DFT-PBEsol gives In2AgNaS2Te2 [C2, No. 5] a m_e* of 0.12 m_e.
DFT-PBEsol predicts that Na2PoI6 [I4/m] has a wavenumber of the lowest-lying optical phonon at the Brillouin zone centre (negative if imaginary) of -45.48 cm-1, a direction-averaged optical dielectric constant of 5.991 and a long-wavelength refractive index n_∞ averaged over polarisation directions of 2.448.
DFT-HSE06 predicts that ZnCd2Mg2Se5 [Imm2, No. 44] has a theoretical E_gap of 2.27 eV.
DFT-r2SCAN gives strontium sulfate [I4_1/amd, No. 141] a density ρ of 3.633 g/cm³, an average nearest-neighbor distance of 1.655 angstrom, a unit-cell edge length a of 7.252 angstrom, a unit cell dimension c of 6.385 angstrom and an avg. NN distance at the Sr site (8 neighbors) of 2.571 angstrom. Experimentally, SrSO4 (celestine, Pnma) has a density of 4 g/cm³.
HISS gives Pb3NbTi2Mg6 [C2/m, No. 12] a theoretical E_gap of 0.00 eV.
DFT-HSE06 predicts that Ca2HgNBi [P4/mmm, No. 123] has an elastic stiffness coefficient c33 of 97.93 GPa, an elastic stiffness coefficient c44 of 41.82 GPa, a ν_H of 0.278, a speed of sound (longitudinal, polycrystalline) of 3.758 km/s, a transverse elastic wave velocity in the polycrystal of 2.083 km/s and a θ_D from elastic constants of 245.3 K.
DFT-HSE06 gives HgCd3S2Te2 [P3m1, No. 156] a theoretical direct band gap of 0.522 eV.
DFT-PBEsol predicts that PdNi2Ga [P4/mmm] (-0.8% biaxial strain in the (110) plane) (remark: without LO-TO splitting) has a top zone-centre optical mode of 273 cm-1.
DFT-PBEsol predicts that ZnAl2V2 [P-1, No. 2] has a unit-cell edge length a of 3.247 angstrom, a unit-cell edge length b of 4.841 angstrom, a unit cell dimension c of 5.015 angstrom, a density ρ of 5.230 g/cm³, an average nearest-neighbor distance of 2.559 angstrom and an avg. distance from Al to its 12 NNs of 2.761 angstrom.
PET-OMat-S (machine-learned potential) predicts that BeCu2SnTe4 [I-42m] (remark: without LO-TO splitting) has a top zone-centre optical mode of 453 cm-1.
DFT-PBEsol gives InPt3C [Pm-3m, No. 221] a wavenumber of the lowest-lying optical phonon at the Brillouin zone centre (negative if imaginary) of -65.78 cm-1.
rigid-ion Morse (force field) predicts that Ruddlesden-Popper ZrBa2O4 [I4/mmm, No. 139] (+6.75% [110]/[001] shear strain) has an elastic strain energy of 7.338 meV per atom and a shearing stress (τ) of 2.089 GPa.
DFT-r2SCAN predicts that V5ZrN6 [P-3m1, No. 164] (using the ZrTi5N6 cell parameters) has an electronic density of states near the Fermi level (within about 0.4 eV) of 0.878 states/eV per atom.
DFT-PBEsol predicts that Rb4HI2Cl [Cmmm, No. 65] has a m_e* of 0.88 m_e.
r2SCAN+SOC predicts that Au3CaSi [I4mm, No. 107] has a ΔE_f of -0.56 eV per atom.
PET-OMat-S (machine-learned potential) gives SrCaIr4Ge4 [Cmmm] (+1% biaxial strain in the (001) plane) a V/N of 19.2 Å³ per atom.